Calculated properties

| formula | symmetry | system | functional | remark | isotropic ⁴⁵Sc hyperfine coupling constant A_iso [MHz] | axial anisotropic part b of the scandium-45 hyperfine tensor (A∥ = a + 2b) [MHz] |
|---|---|---|---|---|---|---|
| w-AlN | - | B_Al–Sc_Al, charge +1, spin 1/2, about Cs symmetry, nucleus: Sc with 4 N at 2.03 to 2.12 Å, part of the defect, 3.01 Å from the atom with the most spin | r2SCAN on HSE06 geometries | transition-metal guests' couplings missed their lab check | 0.38 | 0.68 |
| HfO2 | Pca21 | Sc on Hf's site next to Zr on Hf's site, charge 0, spin 1/2, about C1 symmetry, nucleus: Sc with 7 O at 2.11 to 2.30 Å, part of the defect, 2.16 Å from the atom with the most spin | hybrid DFT (HSE06) | transition-metal guests' couplings missed their lab check; the electron may be partly the host's own | -14.6 | -0.31 |